When Bi17As2 (C2/m) is calculated with r2SCAN+rVV10, the shear modulus is 11 GPa and the Young's modulus (Y) is 29 GPa.
When Zn3Be5Ni6 (P4/mmm) is calculated with r²SCAN, the cell volume per atom is 9.8 A^3/atom.
We ran r²SCAN on Zn4MgSe5 (P3m1) and found that its ρ_calc is 4.82 g/cm3, its decomposition energy ΔE_d (compound minus competing phases) is 14 meV/atom and its E_coh is 2.99 eV/atom.
When monazite-type lanthanum orthovanadate is calculated with r²SCAN, the shear modulus is 43 GPa and the Young's modulus (Y) is 112 GPa.
We ran r²SCAN on a (10-11)-oriented surface of AgTaO3 (silver tantalate) (R-3c) and found that its specific surface energy is 1.00 J m-2.
We ran r²SCAN on ZrHfO(0 1 0) surface (P2_1/c) and found that its specific surface energy is 1.92 J m-2.
We ran r2SCAN+rVV10 on NOB2F7 (P1) and found that its bulk modulus B_0 is 20 GPa.
When Cs2Ga2TaO5(AsO4) (P21/m) is calculated with r²SCAN, the ρ_calc is 5.43 g/cm3, the decomposition energy ΔE_d (compound minus competing phases) is 13 meV/atom and the E_coh is 5.11 eV/atom.
We ran r²SCAN on Zn4AlO5 (I-4) and found that its cell volume per atom is 11.8 A^3/atom.
When alpha-aluminum(III) oxide (temperature: 300) is calculated with Boltzmann equation in r2SCAN, the lattice thermal conductivity (κ_xx + κ_yy + κ_zz)/3 at 300 K in r2SCAN is 36.5 W/(m·K), the worst-direction phonon thermal conductivity k_ph at 300 K (Boltzmann transport, r2SCAN) is 35.35 W/(m·K), the κ_ph anisotropy ratio (max/min, 300 K, r2SCAN-BTE) is 1.10, the mean phonon Γ/ω at 300 K (r2SCAN BTE) is 0.72 % and the off-diagonal fraction κ_OD/κ_L at 300 K (BTE, r2SCAN) is 1.67 %. In experiments on Al2O3 (R-3c), the thermal conductivity is 30 W/(m K) (sapphire (α), 300 K).
When In4CdP4S (R3m) (temperature: 300) is calculated with Boltzmann equation in r2SCAN, the lattice thermal conductivity (κ_xx + κ_yy + κ_zz)/3 at 300 K in r2SCAN is 21.0 W/(m·K), the worst-direction phonon thermal conductivity k_ph at 300 K (Boltzmann transport, r2SCAN) is 16.65 W/(m·K), the κ_ph anisotropy ratio (max/min, 300 K, r2SCAN-BTE) is 1.39, the mean phonon Γ/ω at 300 K (r2SCAN BTE) is 0.48 % and the off-diagonal fraction κ_OD/κ_L at 300 K (BTE, r2SCAN) is 0.36 %.
When Ta3Y2SmO12 (P2/c) is calculated with r²SCAN (remark: without LO-TO splitting), the maximum zone-center phonon frequency (no LO-TO splitting) is 829 cm^-1.